Simulation summary

PdIn2 (space group I4/mcm), +0.8% biaxial strain in the (100) plane; HSE06; volume: 21 Å³ per atom
Zr2NiAu (space group No. 99); SevenNet-0 (machine-learned potential) (remark: without LO-TO splitting); highest zone-center phonon: 180 cm⁻¹
Hf2GaN (space group R-3m); r2SCAN; formation energy: -1.2 eV per atom
CsZnAs (space group No. 12), under an applied pressure of 2 GPa; HSE06; calculated band gap: 1.9 eV
AgInSiTe4 (space group No. 82); PBEsol; elastic constant C13: 23.78 GPa; elastic constant C33: 44.52 GPa; elastic constant C44: 21.92 GPa; Poisson's ratio (Hill average): 0.268; longitudinal speed of sound in a polycrystal: 3.091 km/s; transverse speed of sound in a polycrystal: 1.739 km/s
scheelite-type BaMoO4 (space group No. 88), -0.75% equibiaxial strain in (001); PET-OMat-S (machine-learned potential); energy relative to the unstrained cell: 0.583 meV/atom; mean in-plane stress, positive in tension: -0.724 GPa
MnGeN2 (space group No. 194), lattice fixed to that of CoGeN2; PBEsol+DMFT; largest lasting moment of a d shell in the paramagnet: 2.711 μB; largest instantaneous moment of a d shell: 3.007 μB
AlGaSnI6 (space group No. 146), ε = +1% along [1-100], all other strain components zero; PET-OMat-S+D3(BJ) (machine-learned potential); lowest optical phonon at the zone centre (negative if imaginary): 23.10 cm⁻¹